Zr₂HfGeO₈ in I4̄ by vdW-DF2 -> formation energy referenced to the I41/a phases of ZrGeO₄ and ZrHfO₄ -16.28 meV per atom